{"compound": "adsorbate-free amorphous HfO2", "system": "etch step NF3(g) → 2 F (each on 1 Hf) + NF (on 1 O), with the surface's Hf-O parted (NF3 breaking its N-F bond), 1.19 nm² surface cell", "method": "rev-vdW-DF2//r2SCAN+rVV10", "remark": "not checked against measurements; one patch of a glass that a learned potential made", "ΔE_ads before reaction (negative if bound) [eV]": -0.41, "reaction energy from the separated reactants to the product [eV]": -4.69}
{"compound": "wurtzite AlN", "space_group": "P63mc", "system": "Ge on Al's site next to Si on Al's site, charge +1, spin 1/2, about Cs symmetry, nucleus: N with 3 Al at 1.90 to 1.91 Å and 1 Ge at 1.93 Å, 1.93 Å from the atom with the most spin, mean of 2 alike", "method": "HSE06", "remark": "this charge is never the stable one", "isotropic ¹⁴N hfcc [MHz]": 28.3, "¹⁴N anisotropic hyperfine constant b (A∥ = a + 2b) [MHz]": 2.65, "¹⁴N quadrupole coupling constant e²qQ/h [MHz]": 1.71, "ηQ": 0.09, "site spin magnetisation (Voronoi-cell integration) [electrons]": 0.057, "s contribution to the site's PAW-sphere spin magnetisation [electrons]": 0.009}
{"compound": "amorphous mixed oxide of indium, gallium and zinc in the atomic proportions 2:3:1", "system": "O atom (bonded to 2 In and 1 Zn at 1.88 to 2.16 Å), quenched, defect-free, sample ID 5", "method": "r²SCAN", "remark": "such values missed their lab check; a learned potential made the glass", "C_Q (e²qQ/h) of ¹⁷O [MHz]": 2.67, "asymmetry parameter η of the electric field gradient tensor": 0.68}
{"compound": "gas-phase reaction between MoOCl3 and Si2H6 yielding the addition product Mo(SiH3O)(SiH3)Cl3", "method": "ωB97X-D3(BJ)", "ΔrS(298 K, 1 bar) [J/(mol K)]": -156.2, "ZPE contribution to the enthalpy of reaction [kJ mol⁻¹]": 8.6}
{"compound": "monoclinic (P21/c) HfO2 with Tb on 12.5% of the cation sites and compensating vacancies on 3.12% of the O sites", "system": "stress-free, one quasi-random Hf28Tb4O62 cell", "method": "PBEsol", "remark": "not checked against measurements", "energy relative to the polar orthorhombic Pca2_1 phase [meV per formula unit]": -31.6}
{"compound": "heavily mercury-doped GaN (P63mc, 2.78% of the gallium replaced, 1.2×10²¹ dopant atoms/cm³)", "system": "periodically doped with neutral impurities, r2SCAN cell parameters from before doping, excluding SOC", "method": "LAK on r2SCAN geometries", "remark": "not checked against measurements; its carriers are neither clearly free nor bound", "CBM shift upon doping, with host-core alignment [eV]": -0.044, "Bloch spectral weight of the CB edge [%]": 99, "projection of the CBM state onto Hg [%]": 2.9, "conduction band edge spin splitting (minority minus majority) [eV]": 0.037}
{"compound": "Ga-site vacancy close to the Al2O3/In0.5Ga0.5As(001) interface (As-terminated substrate)", "system": "2.4 Å toward the In0.5Ga0.5As interior from interface 2, at the lower, As-terminated (001) face of In0.5Ga0.5As against Al2O3, 4 As neighbour shell", "method": "HSE06", "remark": "one site in one model; one charge is only metastable; the defect moves or rebonds away from this site; not converged with the cell's size; this method missed its lab check; includes rebonding", "ε_vert(+2→+3) − E_VBM(In0.5Ga0.5As) [eV]": -0.04, "lattice relaxation energy following the vertical +2 → +3 transition [eV]": 0.64, "mass-weighted structural difference between the equilibrium geometries in charge states +3 and +2 [amu^½ Å]": 17.7}
{"compound": "alpha-quartz SiO2", "system": "complex formed by Hf at the Si position and Mg at the Si position, charge -1, spin 1/2, about C1 symmetry, nucleus: Mg with 4 O at 1.83 to 2.03 Å, part of the defect, 2.03 Å from the atom with the most spin", "method": "HSE06", "remark": "HSE06, which gave the structure, may spread the hole too far", "e²qQ/h for ²⁵Mg [MHz]": -22.1, "ηQ": 0.83, "site spin magnetisation (Voronoi-cell integration) [electrons]": -0.006, "s contribution to the site's PAW-sphere spin magnetisation [electrons]": -0.002, "p contribution to the site's PAW-sphere spin magnetisation [electrons]": -0.002, "d-orbital spin population in the atom's PAW sphere [electrons]": -0.001}
{"compound": "first-order saddle point for formation of Al(CH2)(CH3)2 and OH from Al(CH3)3 and atomic O via gas-phase abstraction", "system": "triplet PES", "method": "ωB97X-D3(BJ)", "breaking carbon–hydrogen bond distance [Å]": 1.30, "order of the breaking carbon-hydrogen bond from Mayer analysis": 0.52, "r(O–H) for the bond being formed [Å]": 1.21, "Mayer bond order of the developing oxygen–hydrogen bond": 0.43}
{"compound": "Pt2Al3", "space_group": "P-3m1", "method": "PBEsol + non-self-consistent spin-orbit coupling on rescaled r2SCAN geometries", "remark": "not checked against measurements", "bulk ballistic G/A along [1-100] (T = 300 K) [×10¹⁵ S/m²]": 0.474}
{"compound": "gas-phase Pt(CO)2⁺ production via e⁻ + Pt(CO)3 → Pt(CO)2⁺ + CO + 2e⁻", "method": "CCSD(T)//ωB97X-D3(BJ)", "remark": "not checked against measurements", "thermochemical threshold Eth(0 K) [eV]": 9.87}
{"compound": "amorphous In-Ga mixed oxide with a molar In-to-Ga ratio of 1:1", "system": "O atom (neighbours Ga at 1.92 Å (which has 4 O), In at 2.15 Å (5 O), In at 2.25 Å (6 O), In at 2.34 Å (6 O); 3.96 Å from the defect) at an O vacancy (charge +2; the missing O was bonded to 1 In and 2 Ga; nearest metals Ga at 2.1 Å, In at 2.3 Å, Ga at 2.4 Å, Ga at 3.0 Å and In at 3.5 Å)", "method": "LAK with a full core hole on r2SCAN geometries", "remark": "such values missed their lab check; a learned potential made the glass", "O K-edge onset energy relative to that of the same atom in the defect-free cell [eV]": 0.46, "centre-of-gravity shift of the O K-edge absorption spectrum with respect to the same atom in the defect-free cell [eV]": -0.26}
{"compound": "amorphous mixed oxide of indium, gallium and zinc in the atomic proportions 5:1:3", "system": "O atom (bonded to 4 In; 2.43 Å from the defect) at an O vacancy (charge +2; the missing O was bonded to 2 In and 2 Zn; nearest metals Zn at 2.4 Å, In at 2.6 Å, Zn at 2.6 Å, In at 2.7 Å and In at 3.3 Å)", "method": "LAK on r2SCAN geometries", "remark": "such values missed their lab check; a learned potential made the glass; includes a lasting rearrangement of the glass", "C_Q (e²qQ/h) of ¹⁷O [MHz]": -2.91}
{"compound": "4H-SiC", "system": "complex formed by N at the C position and S at the C position, 4H polytype, charge +1, on the C site with 4 Si at 1.88 to 1.90 Å and the C site with 4 Si at 1.89 Å, atom: N with 4 Si at 1.82 to 2.06 Å, part of the defect", "method": "r²SCAN", "ground-state q_Bader(N) [e]": -2.30}
{"compound": "atomic Cl coadsorbed with a pre-existing C adlayer (8.9 atoms nm⁻²) on Si-terminated Mo3Si(110)", "system": "surface cell area 1.35 nm²", "method": "rev-vdW-DF2", "remark": "the surface itself rearranges; may include a further rebuilding of the surface", "minimum adsorbate–surface Cl–Si distance [Å]": 2.08}
{"compound": "amorphous In-Zn mixed oxide with a molar In-to-Zn ratio of 5:1", "system": "hydroxyl's O at an O vacancy holding two H (charge +2)", "method": "HSE06 ΔSCF on r2SCAN geometries", "remark": "a learned potential made the glass; without the cell's charged background, about 0.2 eV higher per unit of positive charge; some sites include a lasting rearrangement of the glass", "average O 1s chemical shift from the mean oxygen binding energy in the defect-free film (7 sites) [eV]": 1.55, "ΔBE(O 1s) relative to the O mean in the defect-free film (min of 7 sites) [eV]": 1.22, "O 1s binding energy minus its mean over O atoms in the defect-free film, highest of 7 sites [eV]": 1.83}